{"compound": "rock-salt BaO with 1 Mg for Ba in 16 formula units", "system": "stress-free, space group R3m, pseudocubic axes a ≤ b ≤ c, single domain at 0 K and fixed strain", "method": "GGA-PBEsol", "remark": "the same calculation in r2SCAN+rVV10 missed its lab check; the cell is polar, so this may be a frozen ferroelectric's response", "smallest principal static dielectric constant εs,min": 49.9, "middle principal value of the diagonalised static permittivity tensor": 51.5, "static relative permittivity εr (maximum principal value)": 51.5}
{"compound": "CaTiO3 perovskite, Ca site shared with 1 La and 1 K per 8 formula units", "system": "lowest arrangement found, stress-free, space group R3, pseudocubic axes a ≤ b ≤ c, single domain at 0 K and fixed strain", "method": "r²SCAN+rVV10 with PBEsol's Born charges and ε∞", "remark": "this method missed its lab check; the perovskite cell's tilts and polarity may come from its cation order; a very soft mode makes the permittivity uncertain along one axis; the cell is polar, so this may be a frozen ferroelectric's response; r2SCAN+rVV10 overestimates undoped CaTiO3's permittivity", "smallest principal static dielectric constant εs,min": 56.1, "middle principal value of the diagonalised static permittivity tensor": 188, "static relative permittivity εr (maximum principal value)": 188}
{"compound": "perovskite-type SrTiO3/CaTiO3 superlattice with (001) interfaces", "system": "3 and 1 cation planes in turn, stress-free, space group Pmc21, pseudocubic axes a ≤ b, single domain at 0 K and fixed strain", "method": "r²SCAN+rVV10 with PBEsol's Born charges and ε∞", "remark": "this method missed its lab check; functionals disagree over twofold along one direction; the cell is polar, so this may be a frozen ferroelectric's response; omits the quantum motion that keeps real SrTiO3 non-polar", "smallest principal static dielectric constant εs,min": 201, "middle principal value of the diagonalised static permittivity tensor": 210, "static relative permittivity εr (maximum principal value)": 424}
{"compound": "Ba4Zr3O10 member of the Ruddlesden-Popper homologous series", "system": "(001) film at +2% biaxial strain, space group Cmce, the ideal Ruddlesden-Popper cell's axes a ≤ b, single domain at 0 K and fixed strain", "method": "GGA-PBEsol", "remark": "not checked against measurements; its symmetry isn't settled", "smallest principal static dielectric constant εs,min": 26.1, "middle principal value of the diagonalised static permittivity tensor": 81.8, "static relative permittivity εr (maximum principal value)": 212}
{"compound": "perovskite-type BaTiO3 in which strontium replaces 1 of the barium atoms and zirconium replaces 1 of the titanium atoms in 8 formula units", "system": "one quasi-random cell, stress-free, space group R3m, pseudocubic axes a ≤ b ≤ c, single domain at 0 K and fixed strain", "method": "r²SCAN+rVV10 with PBEsol's Born charges and ε∞", "remark": "this method missed its lab check; the cell is polar, so this may be a frozen ferroelectric's response", "smallest principal static dielectric constant εs,min": 31.2, "middle principal value of the diagonalised static permittivity tensor": 49.5, "static relative permittivity εr (maximum principal value)": 49.5}
{"compound": "perovskite SrZrO3 with 1 Ta for Zr and 1 N for O in 8 formula units", "system": "lowest arrangement found, stress-free, space group P1, pseudocubic axes a ≤ b ≤ c, single domain at 0 K and fixed strain", "method": "GGA-PBEsol", "remark": "the same calculation in r2SCAN+rVV10 missed its lab check; the cell is polar, so this may be a frozen ferroelectric's response", "smallest principal static dielectric constant εs,min": 37.2, "middle principal value of the diagonalised static permittivity tensor": 41.1, "static relative permittivity εr (maximum principal value)": 46.3}
{"compound": "perovskite-type SrHfO3 in which tin replaces 2 of the hafnium atoms in 8 formula units", "system": "one quasi-random cell, stress-free, space group P21/m, pseudocubic axes a ≤ b ≤ c, single domain at 0 K and fixed strain", "method": "DFT-LDA", "remark": "the same calculation in r2SCAN+rVV10 missed its lab check", "smallest principal static dielectric constant εs,min": 21.5, "middle principal value of the diagonalised static permittivity tensor": 24.3, "static relative permittivity εr (maximum principal value)": 25.5}
{"compound": "perovskite SrHfO3 with 2 substitutional Na_Sr and 1 V_O in 8 formula units", "system": "lowest arrangement found, stress-free, space group Pm, pseudocubic axes a ≤ b ≤ c, single domain at 0 K and fixed strain", "method": "r²SCAN+rVV10 with PBEsol's Born charges and ε∞", "remark": "this method missed its lab check; its force constants are noisier than usual", "smallest principal static dielectric constant εs,min": 22.6, "middle principal value of the diagonalised static permittivity tensor": 25.8, "static relative permittivity εr (maximum principal value)": 26.8}
{"compound": "Ca4Hf3O10 member of the Ruddlesden-Popper homologous series", "system": "(001) film at 0% biaxial strain, space group P21/c, the ideal Ruddlesden-Popper cell's axes a ≤ b, single domain at 0 K and fixed strain", "method": "GGA-PBEsol", "remark": "not checked against measurements; the Ruddlesden-Popper cell can't hold tilts that may lower it", "smallest principal static dielectric constant εs,min": 21.8, "middle principal value of the diagonalised static permittivity tensor": 25.8, "static relative permittivity εr (maximum principal value)": 26.1}
{"compound": "perovskite-type SrHfO3 in which zinc replaces 1 of the strontium atoms in 8 formula units", "system": "stress-free, space group Pm, pseudocubic axes a ≤ b ≤ c, single domain at 0 K and fixed strain", "method": "GGA-PBEsol", "remark": "the same calculation in r2SCAN+rVV10 missed its lab check", "smallest principal static dielectric constant εs,min": 24.2, "middle principal value of the diagonalised static permittivity tensor": 26.9, "static relative permittivity εr (maximum principal value)": 29.4}
{"compound": "Ruddlesden-Popper Sr4Ti3O10 supercell (2 f.u.) in which Ba replaces 4 of the Sr atoms", "system": "lowest arrangement found, stress-free, space group Fmm2, the ideal Ruddlesden-Popper cell's axes a ≤ b, single domain at 0 K and fixed strain", "method": "GGA-PBEsol", "remark": "the same calculation in r2SCAN+rVV10 missed its lab check; functionals disagree over twofold along one direction; functionals disagree on whether it's polar; the cell is polar, so this may be a frozen ferroelectric's response", "smallest principal static dielectric constant εs,min": 46.9, "middle principal value of the diagonalised static permittivity tensor": 162, "static relative permittivity εr (maximum principal value)": 244}
{"compound": "perovskite-type SrHfO3 in which indium replaces 1 of the hafnium atoms and fluorine replaces 1 of the oxygen atoms in 8 formula units", "system": "lowest arrangement found, stress-free, space group P1, pseudocubic axes a ≤ b ≤ c, single domain at 0 K and fixed strain", "method": "GGA-PBEsol", "remark": "the same calculation in r2SCAN+rVV10 missed its lab check", "smallest principal static dielectric constant εs,min": 23.6, "middle principal value of the diagonalised static permittivity tensor": 26.7, "static relative permittivity εr (maximum principal value)": 29.4}